DFT results

| formula | case | method | remark | Arrhenius parameter Ea for the rate constant from the adsorbed state at 400 °C [eV] | lg(A/s⁻¹) for the forward reaction of the adsorbed reactant, T = 400 °C | log10[k(400 °C)/s⁻¹] for the adsorbed precursor state reacting | log10 of the reactive sticking coefficient at 400 °C |
|---|---|---|---|---|---|---|---|
| non-crystalline SiO2 with 4.1 surface OH groups per square nanometer | reaction [C4H9O3P]H* + MoCl5 → [C4H9O3P]MoCl4* + HCl at a full inhibitor layer of butylphosphonic acid (bound by BuPO3H2 + OH* → PC4H10O3* + H2O; 3.4 per nm²), 10 Pa gas pressure, 1.45 nm² cell | transition-state theory on r2SCAN+rVV10 | not checked against measurements; an unconfirmed saddle; one patch of a glass that a learned potential made; the slab has a lower form; with estimated vibrations | 0.58 | 12.2 | 7.9 | -4.6 |